First-principles data

r²SCAN gives ZnInNO (Pmc21) a computed energy band gap of 0.48 eV.
PET-OMat-S (machine-learned potential) predicts that rhombohedral AuMgSr2 (R3m) has a single-crystal elastic constant C44 of 9.33 GPa, a ν (Hill average) of 0.310, a speed of sound (longitudinal, polycrystalline) of 2.547 km s⁻¹, an aggregate shear-wave velocity VS of 1.337 km s⁻¹ and a θD from the mean sound velocity of 132.9 K.
WC gives cubic TiSiO4 (F-43m) (+3% equibiaxial strain in (001), other strain components zero) a strain energy of 25.73 meV atom⁻¹ and a mean in-plane stress (negative in compression) of 6.520 GPa.
GGA-PBEsol gives baddeleyite (ZrO2) (-1.2% uniaxial deformation along [010]) a min. optical phonon freq. at Γ (imag. as negative) of 86.35 cm-1, a mean phonon thermal conductivity κph at a temperature of 300 K of 10.48 W/m-K and a mean κ_lat of the monoisotopic crystal at T = 300 K of 10.59 W/m-K. Experiment gives unstrained ZrO2 (monoclinic, P21/c) a thermal conductivity of 7.1 W/(m K) (ceramic, 298 K).
MS2 gives trigonal InSrP (P3m1) a computed Eg (direct) of 0.760 eV.
HSE gives Cs2Rb6Te3Se (Fmm2) a density of 3.305 g cm⁻³, an average distance from each atom to its closest neighbor of 3.625 Å, a lattice parameter along the a axis of 12.09 Å, a b lattice parameter of 12.08 Å, a cell parameter along the c axis of 17.07 Å and an average distance from Te to its 8 nearest neighbors of 3.731 Å.
r2SCAN+rVV10 predicts that Zr4GeC2S (P-6m2) has a ΔHf of -1.29 eV per atom.
GGA-PBEsol predicts that Li2YO6I (R-3) has a cell volume per atom of 11.5 Å3/atom.
GGA-PBEsol gives tetragonal Al2ZnAuY (I4mm) (with the lattice vectors of YCuZnAl2) a basal-plane resistivity due to electron-phonon scattering at 300 K of 12.47 uOhm cm, a c-axis resistivity due to electron-phonon scattering at 300 K of 15.79 uOhm cm, an electron-phonon coupling constant λ of 0.325 and an electron mean free path (EMFP) at 300 K of 10.02 nm.
r²SCAN gives rhombohedral Mg2Cd3STe4 (R3m) (remark: without LO-TO splitting) a highest optical phonon frequency at Γ of 360 cm-1.
PET-MAD-S 1.6 (machine-learned potential) predicts that tetragonal AlRuMo (I4mm) has a single-crystal elastic constant C44 of 134.9 GPa, a ν (Hill average) of 0.269, a speed of sound (longitudinal, polycrystalline) of 6.046 km s⁻¹, an aggregate shear-wave velocity VS of 3.400 km s⁻¹ and a θD from the mean sound velocity of 465.1 K.
DD-RSH-CAM gives rhombohedral AlZnPS (R3m) a computed Eg (direct) of 3.523 eV.
r²SCAN gives BaAuZn3 (I4mm) a ΔHf of -0.37 eV per atom.
GGA-PBEsol predicts that hexagonal CaBaO2 (P6_3/mmc) has a cell volume per atom of 16.5 Å3/atom.
r²SCAN gives Si3GeN4O2 (P1) a density of 3.480 g cm⁻³, an average distance from each atom to its closest neighbor of 1.688 Å, a lattice parameter along the a axis of 5.183 Å, a b lattice parameter of 5.378 Å, a cell parameter along the c axis of 5.638 Å and an average distance from Ge to its 4 nearest neighbors of 1.811 Å.
HSE12+SOC gives tetragonal Ga4Ti2Lu (I4/mmm) (+3.6% uniaxial deformation along [001]) a cell volume per atom of 17.6 Å3/atom.